With r²SCAN+U, we obtain for UFeSr2O6 (space group P2_1/c, No. 14) a magnetic moment of 0.00 μB per atom.

Calculations on ScBi3Se6 (space group P2_1/m, No. 11) with r²SCAN+rVV10 yield a volume of 27.4 Å³ per atom.

Calculations on AlGa2AsTe2Se (space group Cm, No. 8) with r²SCAN+rVV10 yield a computed least direct gap of 1.40 eV.

With r²SCAN+rVV10, we obtain for PbGeS2 (space group Pmn2_1, No. 31) a bulk modulus of 36 GPa.

With r2SCAN meta-GGA, we obtain for a (3 3 1) slab of WNb3 (space group Fm-3m, No. 225) a work function of 4.17 eV.

Calculations on a (3 1 0) slab of MgSc2Ge2 (space group P4/mbm, No. 127) with r2SCAN meta-GGA yield a work function of 3.84 eV.

Calculations on Cs8Cd7In8ReF48 (space group Cm) with r2SCAN meta-GGA yield a formation energy of -2.72 eV per atom.

With HSEsol, we obtain for chalcopyrite BeSiAs2 a volume of 18.5 Å³ per atom.

Calculations on SbAs7Te8Se4 (space group R3m, No. 160) (without spin polarization) with HSE06+D3 yield a computed band gap of 0.52 eV.

Calculations on IrLaO3 (space group Pnma, No. 62) with r2SCAN meta-GGA yield a shear modulus of 55 GPa and a Young's modulus of 150 GPa.

Calculations on a (10-11) slab of Sb2AsSe (space group R-3m, No. 166) with r²SCAN+rVV10 yield a work function of 4.48 eV.

Calculations on Fe15WP64 (space group P1, No. 1) with HSE06 hybrid DFT yield a computed band gap of 1.00 eV.